Calculated properties

Crystal, Space group, Case, Functional, Remark, Substitutional energy [eV]
AuBaSn, No. 194, "Pb substituting for Sn, 1 out of 8", HSE06 hybrid DFT, doubtful: it includes the strain energy of another functional's geometry, 0.33
beta-O3Te, -, "Be substituting for Te, 1 out of 8", MACE-MPA-0 (machine-learned potential), -, 4.17
BaCu2O2, I41/amd, "Ni substituting for Cu, 1 in 12", vdW-DF, -, 0.60
CuLaO3, No. 167, "Br substituting for Cu, 1 out of 8", vdW-DF-cx, doubtful: it includes the strain energy of another functional's geometry, 2.85